DFT results

* sodium copper chloride Na₂CuCl₃ (P3̄m1): PET-OMAD-S (machine-learned potential) lowest optical phonon at the zone centre (negative if imaginary) -25.59 cm⁻¹
* WRu₂Co₃ intermetallic (P3m1): MACE-MPA-0 (machine-learned potential) lowest optical phonon at the zone centre (negative if imaginary) 61.21 cm⁻¹
* Si₂CGe (P3m1): GGA-PBE lowest optical phonon at the zone centre (negative if imaginary) 102.8 cm⁻¹
* wurtzite HgS, under uniaxial strain of -3.6% in the [112̄0] direction, other dimensions fixed: Stillinger-Weber (force field) lowest optical phonon at the zone centre (negative if imaginary) 53.83 cm⁻¹
* indium gallium aluminum oxide In₂GaAlO₆ (P6̄m2): MACE-MPA-0+D3(BJ) (machine-learned potential) lowest optical phonon at the zone centre (negative if imaginary) 87.37 cm⁻¹
* zirconium tantalum niobium nitride ZrTaNb₅N₇ (Cm): MACE-MPA-0 (machine-learned potential) lowest optical phonon at the zone centre (negative if imaginary) 58.82 cm⁻¹
* Co2As (P4/nmm): PET-OMat-S (machine-learned potential) lowest optical phonon at the zone centre (negative if imaginary) 86.54 cm⁻¹
* orthorhombic TiBaO₃, biaxially strained by +1.2% in the (100) plane: GGA-PBE lowest optical phonon at the zone centre (negative if imaginary) 127.1 cm⁻¹